With harmonic transition-state theory on optB88-vdW//rev-vdW-DF2, we obtain for the reaction CO* → C* + O* on Si-terminated TaSi2(10-12) precovered with 15.7 Si per nm² (1.53 nm² cell) (remark: the same calculation in rev-vdW-DF2 missed its lab check on clean surfaces' barriers; the layer has a lower arrangement that the search missed; the saddle has no imaginary mode on a rigid slab; the surface itself rearranges; the layer is metastable) a log10 γ at 300 °C, γ = reaction probability per gas-surface collision of -1.1. Calculations on manganese incorporated on the gallium sublattice adjacent to beryllium incorporated on the gallium sublattice in Ga1 N1 (ground-state configuration in each charge state) with HSE06 (remark: it may have changed its form; not checked against measurements) yield a defect level E(+1/0) − E<sub>v</sub>, (001) biaxial strain of -2% of 0.924 eV.